First-principles data

Task: estimate the PBEsol result for the (010) surface of Y₃GaSe₂ [Immm] (5.7 Å thick film).
Answer: workfunction 3.5 eV

Task: estimate the r2SCAN result for the (112̄0) surface of Mg₄Pt₂PdAg [R3̄m] (4.5 Å thick film).
Answer: workfunction 3.8 eV

Task: estimate the r2SCAN result for the (010) surface of Ti₃AuAl₂ [Cmmm] (5.9 Å thick film).
Answer: workfunction 4.1 eV

Q: What does HSE06 give for a (010) film of Y3FeAg (about 8 Å thick (on the ordered crystal's own axes), with Zn for the outermost Ag)?
A: The workfunction is 2.9 eV.

Q: What does PBEsol give for the (110) surface of MnRuCoGa [F-43m] (4.1 Å film)?
A: The workfunction is 4.7 eV.

Q: What does MS1 give for a (110)-oriented slab of MgZrPd₂ (around 9 Å in thickness)?
A: The workfunction is 3.9 eV.

Q: What does LDA give for the (0001) surface of RuIr₃ [P6₃/mmc] (10.9 Å thick film)?
A: The workfunction is 5.8 eV.

Task: estimate the HSE12 result for the (100) surface of Rh₃In [Pmmn] (9.0 Å thick film).
Answer: workfunction 4.6 eV

Q: What does PBEsol give for the (110) surface of Ta5Ru [P4/mmm] (6.8 Å film)?
A: The workfunction is 4.7 eV.

Task: estimate the HSEsol result for a (101̄0)-oriented slab of ordered Ba₀.₅Sr₀.₅ (around 11 Å in thickness).
Answer: workfunction 2.4 eV

Q: What does HISS give for the (11-20) surface of SrNi2Ge [R-3m] (8.2 Å film)?
A: The workfunction is 3.3 eV.

Q: What does HISS give for an isolated sheet of Nb₂CSTe [P3m1] (N = 2 layers) (remark: doubtful)?
A: The workfunction is 6.0 eV.

Q: What does HSE06 give for the (100) surface of UBiTe [P4/nmm] (6.5 Å thick film)?
A: The workfunction is 4.3 eV.

Task: estimate the rev-vdW-DF2 result for the (112̄0) surface of ZrNbCGe [P3̄m1] (8.1 Å thick film).
Answer: workfunction 3.8 eV

Q: What does r2SCAN give for the (001) surface of Au5Ag6Sn [Immm] (6.1 Å film)?
A: The workfunction is 4.6 eV.

Q: What does HSE06 give for the (110) surface of Ca2HgSn [Fm-3m] (13.3 Å film)?
A: The workfunction is 3.4 eV.